Simulation summary

LiNaTe [Pnma]
functional: r2SCAN+rVV10
pressure derivative of the band gap: 154 meV/GPa
computed band gap volume deformation potential: -4.12 eV
computed aV (lowest direct gap): -4.12 eV
inverse volume compressibility: 26.7 GPa